DFT results

According to LDA+SOC, tetragonal FePdOTe [P4/nmm] has a density of states N(E) averaged over approximately E_F ± 0.2 eV of 0.791 states/eV per atom, a highest spin moment of any atom of 2.596 Bohr magnetons and a largest magnitude of the atomic orbital moment μ_L of 0.077 Bohr magnetons.
According to DD-PBE0, the neutral Cd self-interstitial in orthorhombic Sn2CdS3 [Imm2] (30-atom simulation cell) has a calculated widest band gap in the vicinity of the Fermi level of 0.627 eV and a calculated energy separation between the highest filled and lowest empty states of 0.627 eV.